Computed values

- BaSrMo2O6 (space group P4/mmm): r²SCAN bulk modulus B_0 186 GPa
- yttrium dicarbide (space group No. 136): GGA-PBE mass per unit volume 4.07 g/cm³, energy relative to competing phases 188 meV atom⁻¹, E_coh 6.72 eV per atom, Fermi-level density of states 0.41 per eV per atom [observed: YC2 (tetragonal, I4/mmm): density = 4.53 g/cm³ (theoretical), cohesive energy = 6.81 eV per atom (atomization energy from thermochemical data at 298 K)]
- Rb2HfS3 (space group No. 12): HSE computed E_g 3.0 eV
- Sr2Mn9Sn8 (space group No. 8): r²SCAN ΔH_f -0.2 eV per atom